{"compound": "titanium germanide TiGe", "space_group": "Pnma", "system": "(100) facet, top layer Ti, then Ge", "method": "r2SCAN", "E_surf [J/m2]": 2.0}
{"compound": "ZnNa2B6O11 (110)", "space_group": "C2/c", "system": "top layer O, then Na, O, B, BO and NaBO2", "method": "r2SCAN", "E_surf [J/m2]": 0.7}
{"compound": "In7AlSb8", "space_group": "F-43m", "system": "(100) surface, ending in half a plane of In over 4 Sb", "method": "r2SCAN+rVV10", "E_surf [J/m2]": 0.7}
{"compound": "scandium rhodium silicide Sc5Rh4Si10", "space_group": "P4/mbm", "system": "(110) facet, top layer a half layer of Sc, then 2 Si", "method": "r2SCAN", "E_surf [J/m2]": 1.5}
{"compound": "Y-Sn compound Y5Sn3", "space_group": "P63/mcm", "system": "(10-11) facet, top layer Y, then Sn", "method": "r2SCAN", "E_surf [J/m2]": 1.2}
{"compound": "Sr2P4O12·6H2O (001)", "space_group": "P-1", "system": "top layer H, then O, H, H and O", "method": "r2SCAN", "E_surf [J/m2]": 0.3}
{"compound": "bandylite (CuBO4H4Cl)", "system": "(001) facet, top layer Cl, then 4 H", "method": "r2SCAN", "E_surf [J/m2]": 0.1}
{"compound": "Ba-Mg-Sn compound BaMg2Sn2", "space_group": "P4/nmm", "system": "(100) facet, top layer BaMg2Sn2, then BaMg2Sn2", "method": "r2SCAN", "E_surf [J/m2]": 0.7}
{"compound": "α-Dy (10-11)", "system": "top layer Dy, then Dy", "method": "r2SCAN", "E_surf [J/m2]": 1.0}
{"compound": "zirconium antimonide Zr3Sb", "space_group": "I-4", "system": "(100) facet, top layer ZrSb, then Zr", "method": "r2SCAN", "E_surf [J/m2]": 1.7}
{"compound": "barium scandium oxide Ba2Sc2O5", "space_group": "Pbam", "system": "(100) facet, top layer O, then BaSc and O", "method": "r2SCAN", "E_surf [J/m2]": 0.9}
{"compound": "Mg3PdO2(BO3)2", "space_group": "C2/m", "system": "(11-1) surface, ending in O over 2 O", "method": "r2SCAN", "E_surf [J/m2]": 1.1}